crystal	system	method	remark	result
wz-AlN:Mg,V with 33.3% Mg and 16.7% V as percentages of all cation sites	fully relaxed, single Al24Mg16V8N48 SQS	PBEsol	not checked against measurements	lattice constant a 3.222 Å; lattice constant c 5.006 Å
wurtzite AlN with Sc on 33.3% of the cation sites	stress-free, one quasi-random Al32Sc16N48 cell	r2SCAN+rVV10	-	lattice constant a 3.262 Å; lattice constant c 4.996 Å
layered hexagonal (held flat) AlN with La on 16.7% of the cation sites	clamped to the wurtzite phase's (0001) plane at -1% biaxial strain, one quasi-random Al40La8N48 cell	r²SCAN	not checked against measurements	lattice constant a 3.218 Å; lattice constant c 5.379 Å
layered hexagonal (held flat) AlN with Si on 6.25% of the cation sites and compensating vacancies on 2.08% of the cation sites	stress-free, one quasi-random Al44Si3N48 cell	LDA	not checked against measurements	lattice constant a 3.263 Å; lattice constant c 4.104 Å
polar orthorhombic (Pca21) HfO2 with In on 3.12% of the cation sites and Ta on 3.12% of the cation sites	stress-free, one quasi-random Hf30InTaO64 cell	HSE06	not checked against measurements	lattice constant a 5.247 Å; lattice constant b 5.032 Å; lattice constant c 5.062 Å
wz-AlN:Zn,Hf with 12.5% Zn and 12.5% Hf as percentages of all cation sites	fully relaxed, single Al36Zn6Hf6N48 SQS	r²SCAN	not checked against measurements	lattice constant a 3.197 Å; lattice constant c 5.029 Å
wz-GaN:Ca,Ti with 12.5% Ca and 12.5% Ti as percentages of all cation sites	fully relaxed, single Ga36Ca6Ti6N48 SQS	r²SCAN	not checked against measurements	lattice constant a 3.280 Å; lattice constant c 5.232 Å
polar o-HfO2 with 18.8% of the cations replaced by Fe and 4.69% of the O sites left vacant as compensation	fully relaxed, single Hf26Fe6O61 SQS	PBEsol	not checked against measurements	lattice constant a 5.189 Å; lattice constant b 5.002 Å; lattice constant c 5.031 Å